At the r2SCAN meta-GGA level, a Pb atom occupying a Sb lattice site in Nb$_{3}$Sb$_{2}$Te$_{5}$ in I-43m (sublattice concentration 1/8) shows a lattice constant a of 9.910 Å, a mean distance from the doped site to its 7 nearest neighbours of 3.128 Å and a change in volume per atom of 0.458 %.

At the r2SCAN meta-GGA level, a La atom occupying an Yb lattice site (site 1 of 3) in Yb$_{7}$Au$_{3}$ in P6$_{3}$mc (sublattice concentration 1/28) shows a lattice constant a of 10.17 Å, a lattice constant c of 6.397 Å, a mean distance from the doped site to its 3 nearest neighbours of 3.029 Å and a change in volume per atom of 0.845 %.

At the r2SCAN meta-GGA level, an Y atom occupying a Sc lattice site (next to 4 As and 2 Se) in Sc$_{5}$As$_{2}$Se$_{2}$ in Cmce (sublattice concentration 1/20) shows a lattice constant a of 13.56 Å, a lattice constant b of 7.256 Å, a lattice constant c of 7.260 Å, a mean distance from the doped site to its 6 nearest neighbours of 2.814 Å and a change in volume per atom of 1.354 %.

According to r2SCAN meta-GGA, a Be atom occupying an Al lattice site (6-fold site) in Cu$_{2}$Al$_{3}$ in P-3m1 (sublattice concentration 1/18) has a lattice constant a of 4.085 Å, a lattice constant c of 4.958 Å, a mean distance from the doped site to its 6 nearest neighbours of 2.413 Å and a change in volume per atom of -1.500 %.

At the r2SCAN meta-GGA level, a Pb atom occupying an In lattice site (next to 1 As and 3 Sb) in InAlAsSb in R3m (sublattice concentration 1/8) shows a lattice constant a of 4.350 Å, a lattice constant c of 42.93 Å, a mean distance from the doped site to its 4 nearest neighbours of 2.845 Å and a change in volume per atom of 1.292 %.

At the r2SCAN meta-GGA level, Co substituting for Ge in Ni2GeO4 in Fd-3m (1 in 8) (remark: doubtful: the run may have ended in a false, metastable or unconverged electronic or spin state) shows a lattice constant a of 8.216 Å, a mean distance from the doped site to its 4 nearest neighbours of 1.910 Å and a change in volume per atom of -0.217 %.

According to r2SCAN meta-GGA, In substituting for Hg in Hg3AsS4Br in P63mc (1 in 12) has a lattice constant a of 7.529 Å, a lattice constant c of 9.523 Å, a mean distance from the doped site to its 3 nearest neighbours of 2.549 Å and a change in volume per atom of 0.527 %.

At the r2SCAN meta-GGA level, a Sn atom occupying a Ge lattice site in Si$_{3}$C$_{2}$Ge in P2 (sublattice concentration 1/4) shows a lattice constant a of 4.742 Å, a lattice constant b of 4.816 Å, a lattice constant c of 7.533 Å, a mean distance from the doped site to its 4 nearest neighbours of 2.409 Å and a change in volume per atom of 2.047 %.